compound  case  functional  remark  segregation energy from a substitutional site in bulk CuAl2 (negative if bound) [eV]
phosphorus substituting for aluminum at the Σ5 (310)[001] symmetric tilt grain boundary in θ-CuAl2  on an Al site at a distance of 2.3 Å from the grain boundary plane, 1 solute atom per 0.91 nm² of boundary  DFT-r2SCAN  not checked against measurements  0.07